compound	symmetry	system	method	remark	result	observed
ScZrP2	R-3m	-	DFT (r2SCAN)	-	unit cell dimension a 3.741 angstrom; c lattice constant 18.42 angstrom; density ρ 4.420 g/cm³; average nearest-neighbor distance ⟨d_NN⟩ 2.649 angstrom; shortest P nearest-neighbour distance 2.647 angstrom; largest P–ligand distance in the first coordination shell 2.653 angstrom	-
monoclinic Ag9Cu3Sn4	Pm, no. 6	-	DFT (r2SCAN)	-	unit cell dimension a 6.030 angstrom; b-axis length 4.652 angstrom; c lattice constant 10.09 angstrom; density ρ 9.596 g/cm³; average nearest-neighbor distance ⟨d_NN⟩ 2.822 angstrom; angle β between the conventional lattice vectors a and c 90.36 °	-
HfTiPt3Ni3	Fmmm	at 1.5 GPa	DFT (r2SCAN)	-	unit cell dimension a 7.555 angstrom; b-axis length 7.692 angstrom; c lattice constant 15.18 angstrom; density ρ 14.87 g/cm³; average nearest-neighbor distance ⟨d_NN⟩ 2.630 angstrom; shortest Ni nearest-neighbour distance 2.616 angstrom	-
NaCl-type mercuric selenide	-	-	DFT (r2SCAN)	-	unit cell dimension a 5.750 angstrom; density ρ 9.768 g/cm³; average nearest-neighbor distance ⟨d_NN⟩ 2.875 angstrom; shortest Se nearest-neighbour distance 2.875 angstrom; largest Se–ligand distance in the first coordination shell 2.875 angstrom	HgSe (sphalerite, F-43m): density 8.25 g/cm³
rhombohedral Ga4BN4As	R3m, no. 160	at 1 GPa	DFT (r2SCAN)	-	unit cell dimension a 3.012 angstrom; c lattice constant 47.84 angstrom; density ρ 5.576 g/cm³; average nearest-neighbor distance ⟨d_NN⟩ 1.869 angstrom	-
SnGe12Si	R3m	at 4 GPa	DFT (r2SCAN)	-	unit cell dimension a 3.977 angstrom; c lattice constant 68.28 angstrom; density ρ 5.423 g/cm³; average nearest-neighbor distance ⟨d_NN⟩ 2.416 angstrom; shortest Ge nearest-neighbour distance 2.366 angstrom; largest Ge–ligand distance in the first coordination shell 2.595 angstrom	-
trigonal Ga8TeSe4S3	P3m1, no. 156	-2.4% (0001) biaxial strain	HSE06+D3	-	unit cell dimension a 3.643 angstrom; c lattice constant 32.94 angstrom; density ρ 4.814 g/cm³; average nearest-neighbor distance ⟨d_NN⟩ 2.404 angstrom; shortest Te nearest-neighbour distance 2.558 angstrom; largest Te–ligand distance in the first coordination shell 2.558 angstrom	-
TeP2	P-3m1	at 1 GPa	r2SCAN+D3(BJ)	-	unit cell dimension a 3.670 angstrom; c lattice constant 15.81 angstrom; density ρ 5.121 g/cm³; average nearest-neighbor distance ⟨d_NN⟩ 2.548 angstrom; mean first-shell distance ⟨R⟩ for the P site 2.553 angstrom	-
cubic Sc2RuAu	Fm-3m, no. 225	-	DFT (r2SCAN)	-	unit cell dimension a 6.573 angstrom; density ρ 9.073 g/cm³; average nearest-neighbor distance ⟨d_NN⟩ 2.846 angstrom	-
orthorhombic Y2TaN3O	Immm, no. 71	at 15 GPa	hybrid DFT (HSE06)	-	unit cell dimension a 3.796 angstrom; b-axis length 3.892 angstrom; c lattice constant 11.97 angstrom; density ρ 7.824 g/cm³; average nearest-neighbor distance ⟨d_NN⟩ 2.018 angstrom; shortest Y nearest-neighbour distance 2.139 angstrom	-
tetragonal SmTi2AlN	P4/mmm, no. 123	at 1.5 GPa	DFT (PBEsol)	-	unit cell dimension a 4.163 angstrom; c lattice constant 4.674 angstrom; density ρ 5.885 g/cm³; average nearest-neighbor distance ⟨d_NN⟩ 2.305 angstrom; shortest Sm nearest-neighbour distance 2.337 angstrom; largest Sm–ligand distance in the first coordination shell 2.337 angstrom	-
rhombohedral Y2Ru3Cu	R-3m, no. 166	-	DFT (r2SCAN)	-	unit cell dimension a 5.250 angstrom; c lattice constant 13.06 angstrom; density ρ 8.699 g/cm³; average nearest-neighbor distance ⟨d_NN⟩ 2.778 angstrom	-
NbW2Re4	I4mm	-	DFT (r2SCAN)	-	unit cell dimension a 3.141 angstrom; c lattice constant 22.09 angstrom; density ρ 18.37 g/cm³; average nearest-neighbor distance ⟨d_NN⟩ 2.699 angstrom	-
PdO2F5	P1	at 1 GPa	r2SCAN+D3(BJ)	-	unit cell dimension a 3.967 angstrom; b-axis length 4.711 angstrom; c lattice constant 6.139 angstrom; density ρ 4.066 g/cm³; average nearest-neighbor distance ⟨d_NN⟩ 1.729 angstrom; change in cell volume -2.640 %	-
rhombohedral CdAlSbSe	R3m, no. 160	-	DFT (PBEsol)	-	unit cell dimension a 4.335 angstrom; c lattice constant 21.10 angstrom; density ρ 4.934 g/cm³; average nearest-neighbor distance ⟨d_NN⟩ 2.550 angstrom	-
monoclinic Al2B4As3PSb2	Cm, no. 8	uniaxially strained by -1.5% along [010]	hybrid DFT (HSE06)	-	unit cell dimension a 19.41 angstrom; b-axis length 3.613 angstrom; c lattice constant 6.371 angstrom; density ρ 4.699 g/cm³; average nearest-neighbor distance ⟨d_NN⟩ 2.160 angstrom; shortest Sb nearest-neighbour distance 2.231 angstrom	-
rhombohedral BiSnPS6	R3, no. 146	+1.5% (0001) biaxial strain	r2SCAN+D3(BJ)	-	unit cell dimension a 6.345 angstrom; c lattice constant 17.09 angstrom; density ρ 4.606 g/cm³; average nearest-neighbor distance ⟨d_NN⟩ 2.357 angstrom; shortest S nearest-neighbour distance 2.244 angstrom; largest S–ligand distance in the first coordination shell 2.286 angstrom	-
tetragonal Co4Pt5Zn	P4/mmm, no. 123	-	DFT (PBEsol)	-	unit cell dimension a 2.684 angstrom; c lattice constant 18.24 angstrom; density ρ 16.14 g/cm³; average nearest-neighbor distance ⟨d_NN⟩ 2.621 angstrom	-
rhombohedral C5As4	R3c, no. 161	-	r2SCAN+rVV10	-	unit cell dimension a 10.01 angstrom; c lattice constant 13.78 angstrom; density ρ 2.997 g/cm³; average nearest-neighbor distance ⟨d_NN⟩ 1.566 angstrom; shortest As nearest-neighbour distance 1.669 angstrom; largest As–ligand distance in the first coordination shell 1.670 angstrom	-
trigonal WMo2Se4Te2	P3m1, no. 156	-	HSE06+D3	-	unit cell dimension a 3.334 angstrom; c lattice constant 20.78 angstrom; density ρ 7.860 g/cm³; average nearest-neighbor distance ⟨d_NN⟩ 2.574 angstrom; shortest Te nearest-neighbour distance 2.671 angstrom; largest Te–ligand distance in the first coordination shell 2.671 angstrom	-
Hf2Zr2NbS10	P3m1	at 0.5 GPa	r2SCAN+D3(BJ)	-	unit cell dimension a 3.585 angstrom; c lattice constant 28.94 angstrom; density ρ 4.912 g/cm³; average nearest-neighbor distance ⟨d_NN⟩ 2.530 angstrom; shortest Nb nearest-neighbour distance 2.515 angstrom; largest Nb–ligand distance in the first coordination shell 2.515 angstrom	-
monoclinic InGaBi2	C2/m, no. 12	+2.4% (001) biaxial strain	DFT (r2SCAN)	-	unit cell dimension a 7.128 angstrom; b-axis length 5.559 angstrom; c lattice constant 11.81 angstrom; density ρ 8.561 g/cm³; average nearest-neighbor distance ⟨d_NN⟩ 2.908 angstrom; shortest In nearest-neighbour distance 2.871 angstrom	-
NbPt4S6Se4	P3m1	-	r2SCAN+rVV10	-	unit cell dimension a 3.580 angstrom; c lattice constant 27.29 angstrom; density ρ 7.571 g/cm³; average nearest-neighbor distance ⟨d_NN⟩ 2.452 angstrom; shortest S nearest-neighbour distance 2.396 angstrom; largest S–ligand distance in the first coordination shell 2.508 angstrom	-
In3P2As	Immm	-	DFT (r2SCAN)	-	unit cell dimension a 3.914 angstrom; b-axis length 5.573 angstrom; c lattice constant 11.83 angstrom; density ρ 6.195 g/cm³; average nearest-neighbor distance ⟨d_NN⟩ 2.741 angstrom	-
CoAuAgSn2	P3m1	no spin	DFT (PBEsol)	-	unit cell dimension a 4.354 angstrom; c lattice constant 5.663 angstrom; density ρ 10.74 g/cm³; average nearest-neighbor distance ⟨d_NN⟩ 2.667 angstrom	-
TiCo2As2	P-3m1	+0.5% uniaxial strain along [1-100]	DFT (r2SCAN)	-	unit cell dimension a 3.790 angstrom; c lattice constant 5.859 angstrom; density ρ 7.218 g/cm³; average nearest-neighbor distance ⟨d_NN⟩ 2.337 angstrom; shortest Ti nearest-neighbour distance 2.638 angstrom; largest Ti–ligand distance in the first coordination shell 2.645 angstrom	-
tetragonal Li2MgSiS4	I-4, no. 82	+1% (001) biaxial strain	hybrid DFT (HSE06)	-	unit cell dimension a 5.641 angstrom; c lattice constant 10.23 angstrom; density ρ 1.984 g/cm³; average nearest-neighbor distance ⟨d_NN⟩ 2.253 angstrom; shortest Si nearest-neighbour distance 2.129 angstrom; largest Si–ligand distance in the first coordination shell 2.129 angstrom	-
C8H10P2	P21/c	at 4 GPa	r2SCAN+D3(BJ)	-	unit cell dimension a 6.062 angstrom; b-axis length 6.917 angstrom; c lattice constant 8.819 angstrom; density ρ 1.617 g/cm³; average nearest-neighbor distance ⟨d_NN⟩ 1.173 angstrom; shortest H nearest-neighbour distance 1.089 angstrom	-
C14H18Br2At2N2	P-1	-	DFT (r2SCAN)	doubtful	unit cell dimension a 7.714 angstrom; b-axis length 8.409 angstrom; mean first-shell distance ⟨R⟩ for the At site 2.989 angstrom	-
Sn4SiCGe4	P1	+1% biaxial strain in the (001) plane	DFT (r2SCAN)	-	unit cell dimension a 5.843 angstrom; b-axis length 7.059 angstrom; c lattice constant 7.042 angstrom; density ρ 5.516 g/cm³; average nearest-neighbor distance ⟨d_NN⟩ 2.317 angstrom; shortest Ge nearest-neighbour distance 2.427 angstrom	-
rhombohedral AlGa	R-3m, no. 166	-1% (0001) biaxial strain	DFT (r2SCAN)	-	unit cell dimension a 2.901 angstrom; largest Ga–ligand distance in the first coordination shell 2.901 angstrom	-
orthorhombic Ru3CoAgAl4	Fmm2, no. 42	+1.2% (001) biaxial strain	DFT (r2SCAN)	-	unit cell dimension a 4.457 angstrom; b-axis length 13.26 angstrom; c lattice constant 8.528 angstrom; density ρ 7.618 g/cm³; average nearest-neighbor distance ⟨d_NN⟩ 2.549 angstrom; shortest Co nearest-neighbour distance 2.575 angstrom	-